We ran r2SCAN on the (10-10) face of Al<sub>3</sub>CHf<sub>5</sub> (P6<sub>3</sub>/mcm) (remark: on (10−10), next to Hf) and found that its r2SCAN E<sub>act</sub> for H<sub>2</sub>O_ads dissociation is 0.30 eV and its E<sub>TS</sub> for H<sub>2</sub>O dissociation in r2SCAN is -0.657 eV.
When the (20-21) face of HfZr<sub>3</sub> (P6<sub>3</sub>/mmc) is calculated with r2SCAN (remark: on (20−21), nearest to Zr), the r2SCAN E<sub>act</sub> for H<sub>2</sub>O_ads dissociation is 0.20 eV and the E<sub>TS</sub> for H<sub>2</sub>O dissociation in r2SCAN is -0.785 eV.
When the (110) face of LiNiRuSi (F-43m) is calculated with r2SCAN (remark: on (110), O next to Li, H to Ru), the r2SCAN E<sub>act</sub> for H<sub>2</sub>O_ads dissociation is 0.29 eV and the E<sub>TS</sub> for H<sub>2</sub>O dissociation in r2SCAN is -0.378 eV.
We ran r2SCAN on the (013) face of AsSSc<sub>3</sub> (Pnma) (remark: on (013), O next to Sc, H to As and Sc) and found that its r2SCAN E<sub>act</sub> for H<sub>2</sub>O_ads dissociation is 0.11 eV.
When the (20-1) face of Hf<sub>5</sub>N<sub>2</sub>Zr<sub>3</sub> (C2/m) is calculated with r2SCAN (remark: on (20−1), O nearest to Hf and Zr, H to Hf), the r2SCAN E<sub>act</sub> for H<sub>2</sub>O_ads dissociation is 0.14 eV.
We ran r2SCAN on the (100) face of rock-salt zirconium(III) nitride (Fm-3m) (remark: on (100), O next to Zr, H to N and Zr) and found that its r2SCAN E<sub>act</sub> for H<sub>2</sub>O_ads dissociation is 0.21 eV and its E<sub>TS</sub> for H<sub>2</sub>O dissociation in r2SCAN is -0.45 eV.
When the (310) surface of YZr4N4 (I4/m) is calculated with r2SCAN (remark: on (310), O next to Y and Zr, H to N, Y and Zr), the r2SCAN E<sub>act</sub> for H<sub>2</sub>O_ads dissociation is 0.16 eV and the E<sub>TS</sub> for H<sub>2</sub>O dissociation in r2SCAN is -0.51 eV.
When the (110) surface of Heusler Co2MnGa (Fm-3m) is calculated with r2SCAN (remark: on (110), next to Co and Mn), the r2SCAN E<sub>act</sub> for H<sub>2</sub>O_ads dissociation is 0.51 eV, the energy barrier for dissociating gaseous H<sub>2</sub>O on the surface (r²SCAN) is 0.05 eV, the adsorption energy ΔE<sub>ads</sub> of H<sub>2</sub>O dissociated into neighboring fragments, calculated with r2SCAN is -1.38 eV and the E<sub>TS</sub> for H<sub>2</sub>O dissociation in r2SCAN is 0.05 eV.
When the (012) face of Cu<sub>8</sub>Li<sub>3</sub> (P-1) is calculated with r2SCAN (remark: on (012), O next to Cu and Li, H to Cu), the r2SCAN E<sub>act</sub> for H<sub>2</sub>O_ads dissociation is 0.78 eV, the energy barrier for dissociating gaseous H<sub>2</sub>O on the surface (r²SCAN) is 0.11 eV, the adsorption energy ΔE<sub>ads</sub> of H<sub>2</sub>O dissociated into neighboring fragments, calculated with r2SCAN is -1.48 eV and the E<sub>TS</sub> for H<sub>2</sub>O dissociation in r2SCAN is 0.114 eV.
We ran r2SCAN on the (110) surface of NiSi (Pmmn) (remark: on (110), O next to Si, H to Ni) and found that its r2SCAN E<sub>act</sub> for H<sub>2</sub>O_ads dissociation is 0.69 eV, its energy barrier for dissociating gaseous H<sub>2</sub>O on the surface (r²SCAN) is 0.50 eV, its adsorption energy ΔE<sub>ads</sub> of H<sub>2</sub>O dissociated into neighboring fragments, calculated with r2SCAN is -0.35 eV and its E<sub>TS</sub> for H<sub>2</sub>O dissociation in r2SCAN is 0.505 eV.
When the (310) face of Co<sub>4</sub>Zn (I4/m) is calculated with r2SCAN (remark: on (310), next to Co), the r2SCAN E<sub>act</sub> for H<sub>2</sub>O_ads dissociation is 0.75 eV, the energy barrier for dissociating gaseous H<sub>2</sub>O on the surface (r²SCAN) is 0.25 eV, the adsorption energy ΔE<sub>ads</sub> of H<sub>2</sub>O dissociated into neighboring fragments, calculated with r2SCAN is -1.06 eV and the E<sub>TS</sub> for H<sub>2</sub>O dissociation in r2SCAN is 0.25 eV.
We ran r2SCAN on the (111) face of AuCu<sub>4</sub>Er (F-43m) (remark: on the Er side of (111), O next to Er, H to Cu and Er) and found that its r2SCAN E<sub>act</sub> for H<sub>2</sub>O_ads dissociation is 0.30 eV, its adsorption energy ΔE<sub>ads</sub> of H<sub>2</sub>O dissociated into neighboring fragments, calculated with r2SCAN is -1.85 eV and its E<sub>TS</sub> for H<sub>2</sub>O dissociation in r2SCAN is -0.689 eV.